First-principles data

r²SCAN+rVV10 gives amorphous niobium bismuth oxide (Nb0.73Bi0.27O2.23) (remark: a learned potential made the glass) a density d of 5.39 g cm⁻³.
r²SCAN+rVV10 predicts that amorphous calcium aluminum silicon oxide (Ca0.4Al0.33Si0.27O1.435) (remark: a learned potential made the glass) has a ⟨Z*⟩ of Al of 2.59 e, a ⟨Z*⟩ of Ca of 2.35 e, a ⟨Z*⟩ of O of -1.82 e and a ⟨Z*⟩ of Si of 2.99 e.